{"compound": "BaScGa2O6", "space_group": "No. 148", "method": "DFT (r2SCAN)", "energy of formation [eV per atom]": -2.5}
{"compound": "Y2PdAu3Ga4", "space_group": "No. 115", "method": "DFT (r2SCAN)", "energy of formation [eV per atom]": -0.7}
{"compound": "Ag4Cu2Sn2SOTe6", "space_group": "No. 8", "method": "DFT (PBEsol)", "energy of formation [eV per atom]": -0.1}
{"compound": "CdHg2S2Se", "space_group": "No. 160", "method": "r2SCAN+D4", "energy of formation [eV per atom]": -0.4}
{"compound": "Mn5Ga2Al", "space_group": "No. 139", "method": "hybrid DFT (HSE06)", "remark": "not the ground state; doubtful: it includes the strain energy of another functional's geometry", "energy of formation [eV per atom]": 0.3}
{"compound": "IrCo4Ni3", "space_group": "No. 156", "method": "DFT-LDA", "remark": "doubtful: it includes the strain energy of another functional's geometry", "energy of formation [eV per atom]": 0.1}
{"compound": "Sc6InGaN8", "space_group": "No. 5", "method": "DFT (r2SCAN)", "energy of formation [eV per atom]": -1.6}
{"compound": "PtAs", "space_group": "No. 194", "method": "TM", "energy of formation [eV per atom]": -0.2}
{"compound": "PbPd6Bi", "space_group": "Cmmm", "system": "Cmmm order", "method": "MACE-MPA-0 (machine-learned potential)", "energy of formation [eV per atom]": -0.3}
{"compound": "NiAg6Al", "space_group": "No. 123", "method": "r2SCAN+rVV10", "energy of formation [eV per atom]": 0.1}
{"compound": "Mg2NiPdO6", "space_group": "No. 146", "method": "hybrid DFT (HSE06)", "energy of formation [eV per atom]": -1.5}
{"compound": "La3Au2", "space_group": "No. 139", "method": "DFT (PBEsol)", "energy of formation [eV per atom]": -0.6}
{"compound": "Cd3Mg2Se4Te", "space_group": "No. 160", "method": "r2SCAN+rVV10", "energy of formation [eV per atom]": -0.9}
{"compound": "Ca2ZnO3", "space_group": "No. 164", "method": "DFT-LDA", "remark": "doubtful: it includes the strain energy of another functional's geometry", "energy of formation [eV per atom]": -2.7}
{"compound": "ScTi2Mn3", "space_group": "No. 123", "method": "DFT (PBEsol)", "energy of formation [eV per atom]": -0.1}
{"compound": "Mn2AlGa", "space_group": "P4/mmm", "method": "PET-OMat-S (machine-learned potential)", "energy of formation [eV per atom]": -0.2}
{"compound": "AgSeO2F", "space_group": "No. 11", "method": "PBEsol+D3", "remark": "doubtful: it includes the strain energy of another functional's geometry", "energy of formation [eV per atom]": -0.8}
{"compound": "Pt5Ni3", "space_group": "No. 166", "method": "BEEF-vdW", "energy of formation [eV per atom]": -0.1}
{"compound": "LaOs2In2B", "space_group": "No. 123", "method": "PET-OMat-S (machine-learned potential)", "energy of formation [eV per atom]": -0.2}
{"compound": "SrTlO6Cl", "space_group": "No. 149", "method": "hybrid DFT (HSE06)", "remark": "doubtful: two programs disagree under PBEsol", "energy of formation [eV per atom]": -0.4}
{"compound": "TiVO4", "space_group": "No. 26", "method": "DFT (PBEsol)", "energy of formation [eV per atom]": -2.7}
{"compound": "ScV2B6", "space_group": "No. 191", "system": "P6/mmm order with 42% unlike pairs", "method": "LAK", "remark": "doubtful: it includes the strain energy of another functional's geometry", "energy of formation [eV per atom]": -0.8}
{"compound": "In4NP2Sb", "space_group": "No. 156", "method": "DFT (r2SCAN)", "energy of formation [eV per atom]": -0.1}
{"compound": "CrZrTaC3", "space_group": "No. 44", "method": "DFT (PBEsol)", "energy of formation [eV per atom]": -0.4}
{"compound": "Fe2InS2", "space_group": "No. 139", "method": "AM05", "energy of formation [eV per atom]": -0.4}
{"compound": "Mg5CoNi2O8", "space_group": "No. 123", "method": "hybrid DFT (HSE06)", "remark": "not the ground state; doubtful: it includes the strain energy of another functional's geometry", "energy of formation [eV per atom]": -2.3}
{"compound": "ZrCu4Ga", "space_group": "No. 216", "method": "SCAN", "remark": "doubtful: it includes the strain energy of another functional's geometry", "energy of formation [eV per atom]": -0.2}
{"compound": "Sn4SiC5", "space_group": "R3m", "method": "r2SCAN+rVV10", "energy of formation [eV per atom]": 1.2}
{"compound": "C10H6Cl2CuI4N2", "space_group": "No. 2", "method": "vdW-DF2", "remark": "doubtful: it includes the strain energy of another functional's geometry", "energy of formation [eV per atom]": -0.1}
{"compound": "KScSe2", "space_group": "No. 156", "method": "DFT (r2SCAN)", "energy of formation [eV per atom]": -1.8}
{"compound": "MgLaNi2In2", "space_group": "P-3m1", "method": "MACE-MPA-0 (machine-learned potential)", "energy of formation [eV per atom]": -0.3}
{"compound": "Co3FeNi4", "space_group": "No. 8", "method": "DFT (PBEsol)", "energy of formation [eV per atom]": 0.0}